compound & symmetry & theory & remark & calculated band gap [eV] \\
\hline
Zr2TiO6 & P321, no. 150 & HSE06 hybrid DFT & - & 4.92 \\
half-Heusler NbRuSb & - & HSE06 hybrid DFT & - & 1.01 \\
LiReO4 & I4_1cd, no. 110 & HSE06 hybrid DFT & - & 5.72 \\
InMo3O6 & P1, no. 1 & r2SCAN meta-GGA & - & 0.32 \\
Cs27Ga11Te10 & P3, no. 143 & r2SCAN meta-GGA & - & 0.21 \\
Ca2ErTaO6 & Pc, no. 7 & HSE06 hybrid DFT & 4f levels left out & 6.17 \\
K4CaUSi4O14 & P-4n2, no. 118 & HSE06 hybrid DFT & - & 4.24 \\
MgTaIrZn & F-43m & HSE06 hybrid DFT & - & 1.50 \\